{"formula": "Nb3TiSi2Sn2", "sg": "P-3m1", "case": "P-3m1 order with 5% unlike pairs", "xc": "optB88-vdW", "remark": "doubtful: it includes the strain energy of another functional's geometry", "configurational energy (P3m1 ordering taken as zero) [meV/atom]": 1.166}
{"formula": "Zr3NbAl2C2", "sg": "P-6m2, hexagonal", "xc": "WC", "remark": "doubtful: it includes the strain energy of another functional's geometry", "configurational energy (P3m1 ordering taken as zero) [meV/atom]": 3.349}
{"formula": "TiAlN2", "sg": "Pmmn, orthorhombic", "xc": "MACE-MPA-0 (machine-learned potential)", "configurational energy (P3m1 ordering taken as zero) [meV/atom]": -63.86}
{"formula": "Hf3ZrSb2As2", "sg": "P-6m2, hexagonal", "xc": "optPBE-vdW", "remark": "doubtful: it includes the strain energy of another functional's geometry", "configurational energy (P3m1 ordering taken as zero) [meV/atom]": -0.008}
{"formula": "Mg2SeTe", "sg": "Pmc21, orthorhombic", "case": "Pm order with 67% unlike pairs", "xc": "DFT-HSE06", "remark": "doubtful: a label or description may not fit the structure that was computed", "configurational energy (P3m1 ordering taken as zero) [meV/atom]": -12.66}
{"formula": "Ga2SbAs", "sg": "Cm, monoclinic", "case": "Cm order with 54% unlike pairs", "xc": "DFT-PBEsol", "configurational energy (P3m1 ordering taken as zero) [meV/atom]": -5.721}
{"formula": "BaSrZn6In", "sg": "P-3m1, trigonal", "case": "P-3m1 order with 100% unlike pairs", "xc": "BLYP", "remark": "doubtful: it includes the strain energy of another functional's geometry", "configurational energy (P3m1 ordering taken as zero) [meV/atom]": 1.532}
{"formula": "Ta3MoN2", "sg": "P-3m1, trigonal", "case": "P-3m1 order with 25% unlike pairs", "xc": "DFT-HSE06", "remark": "doubtful: it includes the strain energy of another functional's geometry", "configurational energy (P3m1 ordering taken as zero) [meV/atom]": 1.087}
{"formula": "Zr3NbGa2C2", "sg": "P-3m1, trigonal", "case": "P-3m1 order with 0% unlike pairs", "xc": "MACE-MPA-0 (machine-learned potential)", "configurational energy (P3m1 ordering taken as zero) [meV/atom]": 4.981}
{"formula": "ScHf3C2Te2", "sg": "P-6m2, hexagonal", "xc": "DFT-HSE06", "remark": "doubtful: it includes the strain energy of another functional's geometry", "configurational energy (P3m1 ordering taken as zero) [meV/atom]": -0.677}
{"formula": "ZrTiVN3", "sg": "P-3m1", "case": "P-3m1 order with 0% unlike pairs", "xc": "SevenNet-0 (machine-learned potential)", "configurational energy (P3m1 ordering taken as zero) [meV/atom]": -17.76}
{"formula": "Ti3VC2P2", "sg": "P-6m2, hexagonal", "case": "P-6m2 order with 15% unlike pairs", "xc": "rev-vdW-DF2", "remark": "doubtful: it includes the strain energy of another functional's geometry", "configurational energy (P3m1 ordering taken as zero) [meV/atom]": 4.047}
{"formula": "Hf3TiC2S2", "sg": "P-3m1", "case": "P-3m1 order with 20% unlike pairs", "xc": "AM05", "remark": "doubtful: it includes the strain energy of another functional's geometry", "configurational energy (P3m1 ordering taken as zero) [meV/atom]": -0.059}
{"formula": "AgAuCu3In", "sg": "P-3m1, trigonal", "case": "P-3m1 order with 100% unlike pairs", "xc": "HISS", "remark": "doubtful: it includes the strain energy of another functional's geometry", "configurational energy (P3m1 ordering taken as zero) [meV/atom]": 5.826}
{"formula": "Ti3VAl2N2", "sg": "P-3m1, trigonal", "case": "P-3m1 order with 0% unlike pairs", "xc": "rSCAN", "remark": "doubtful: it includes the strain energy of another functional's geometry", "configurational energy (P3m1 ordering taken as zero) [meV/atom]": -3.120}
{"formula": "Mg4BC", "sg": "P-3m1", "case": "P-3m1 order with 100% unlike pairs", "xc": "r2SCAN+D3(BJ)", "remark": "doubtful: it includes the strain energy of another functional's geometry", "configurational energy (P3m1 ordering taken as zero) [meV/atom]": -0.055}